Task: estimate the LDA result for MgLuCu2 (Fm-3m).
Answer: minimum optical phonon frequency ω_min at the Γ point (imaginary modes negative) 97.72 cm⁻¹